DFT results

| formula | system | method | remark | result |
|---|---|---|---|---|
| amorphous SiO2 with 4.1 OH per nm² | reaction O-H* + Hf(MeCp)2Me(OMe) → O-Hf(MeCp)2(OMe)* + CH4 (Hf(MeCp)2Me(OMe) = methoxo(methyl)bis(methylcyclopentadienyl)hafnium) at a full inhibitor layer of butylphosphonic acid (bound by BuPO3H2 + OH* → PC4H10O3* + H2O; 3.4 per nm²), less one molecule per cell,, 1.45 nm² cell | HSE06-D3(BJ)//r2SCAN+rVV10 | not checked against measurements; a spectator ligand has slipped on or left its metal; one patch of a glass that a learned potential made; the slab has a lower form | transition-state energy (relative to the separated reactants) 0.55 eV; activation barrier (from the adsorbed state) 1.55 eV; shift of the transition-state energy by the inhibitor (inhibited less uninhibited surface, each at its best site) 1.35 eV; reaction energy (from the separated reactants to the adsorbed products) -0.94 eV; reaction energy (from the separated reactants to the separated products) -1.11 eV |
| amorphous carbon hydrogenated to 36 at.% H (model composition C96H54) | reaction C=C + H2O → C(OH)-CH of one molecule with one C=C bond, at one 1.34 Å bond picked as typical, with the attacked C bonded to 1 H and 2 C, and the double bond's other C to 1 H and 2 C at angles of 119° and 121° to the bond | rev-vdW-DF2 on r2SCAN+rVV10 geometries | barely checked against measurements; the glass is a bond-switching model; probably about 0.2 eV too low, to judge by coupled cluster on molecules | transition-state energy (relative to the free gas and the empty glass) 2.53 eV; activation barrier (from the molecule's lowest state beside the bond) 2.34 eV |
| bare W(110) | reaction AlMe2(OiPr) → AlC4H10O* + CH3* (AlMe2(OiPr) = isopropoxodimethylaluminium) at a full inhibitor layer of butanethiol (bound by BuSH → C4H9* + S* + ½ H2; 2.7 per nm²), 1.48 nm² cell | rev-vdW-DF2//r2SCAN+rVV10 | not checked against measurements; the inhibitors move aside, over an unknown barrier; the top may be a constrained point on the way into the layer | transition-state energy (relative to the separated reactants) 0.09 eV; shift of the transition-state energy by the inhibitor (inhibited less uninhibited surface, each at its best site) 2.65 eV |
| amorphous HfO2 with 6.7 OH per 100 Å² of surface | reaction [C2H3O2]* + Ru(tmm)(CO)3 → [C2H3O2]Ru(tmm)(CO)2* + CO (Ru(tmm)(CO)3 = tricarbonyl(trimethylenemethane)ruthenium) at a full inhibitor layer of acetic acid (bound by AcOH + OH* → C2H3O2* + H2O; 6.7 per nm²), surface cell area 1.19 nm² | r2SCAN+rVV10 | not checked against measurements; an unconfirmed saddle; one patch of a glass that a learned potential made | transition-state energy (relative to the separated reactants) 1.29 eV; activation barrier (from the adsorbed state) 1.93 eV |
| amorphous TiO2 with 4.1 OH per 100 Å² of surface | reaction O-H* + Hf(NMe2)4 → O-Hf(NMe2)3* + HNMe2 (Hf(NMe2)4 = tetrakis(dimethylamido)hafnium) at a full inhibitor layer of trimethoxy(propyl)silane (bound by Si(nPr)(OMe)3 + H* → SiC5H13O2* + CH4O; 2.0 per nm²), less one molecule per cell,, surface cell area 1.46 nm² | optB88-vdW//r2SCAN+rVV10 | not checked against measurements; from a constrained structure, not a true saddle; one patch of a glass that a learned potential made | transition-state energy (relative to the separated reactants) -1.13 eV; activation barrier (from the adsorbed state) 0.13 eV; shift of the transition-state energy by the inhibitor (inhibited less uninhibited surface, each at its best site) 1.04 eV |
| carbon-doped oxide (SiCOH) with two CH3 for every three Si (amorphous Si27C18O45H54 model) | reaction Si-CH3 + NH3 → Si-NH2 + CH4 of one molecule with one Si-CH3 bond, attack at the Si of one SiO3C1 unit, 1.83 Å bond picked for low saddle-point energy, leaving C attached to 3 H and 1 Si at 110°, 110° and 113° to this bond | r2SCAN+rVV10 | barely checked against measurements; the glass is a bond-switching model; probably about 0.2 eV too low, to judge by coupled cluster on molecules | transition-state energy (relative to the free gas and the empty glass) 1.80 eV; activation barrier (from the molecule's lowest state beside the bond) 1.49 eV |
| amorphous Si3N4 with 4.3 NH2 and 4.3 NH per nm² | reaction N-H* + MoCl5 → N-MoCl4* + HCl at a full inhibitor layer of acetic acid (bound by AcOH + NH2* → C2H3O2* + NH3; 4.3 per nm²), less one molecule per cell,, 1.16 nm² cell | rev-vdW-DF2//r2SCAN+rVV10 | not checked against measurements; a higher saddle may lie on the way; from a constrained structure, not a true saddle; its edge-sharing tetrahedra may be unusually reactive; one patch of a glass that a learned potential made; the slab has a lower form | transition-state energy (relative to the separated reactants) -0.65 eV; activation barrier (from the adsorbed state) 0.50 eV; shift of the transition-state energy by the inhibitor (inhibited less uninhibited surface, each at its best site) 0.19 eV |
| amorphous Al2O3 with 7.2 OH per 100 Å² of surface | reaction O-H* + MoOF4 → O-MoOF3* + HF at a full inhibitor layer of acetic acid (bound by AcOH + OH* → C2H3O2* + H2O; 5.4 per nm²), less one molecule per cell,, surface cell area 1.11 nm² | rev-vdW-DF2//r2SCAN+rVV10 | not checked against measurements; one patch of a glass that a learned potential made; the reference layer relaxed to a lower form; the slab has a lower form | transition-state energy (relative to the separated reactants) 0.83 eV; activation barrier (from the adsorbed state) 1.69 eV; shift of the transition-state energy by the inhibitor (inhibited less uninhibited surface, each at its best site) 1.87 eV; reaction energy (from the separated reactants to the adsorbed products) 0.42 eV; reaction energy (from the separated reactants to the separated products) 0.07 eV |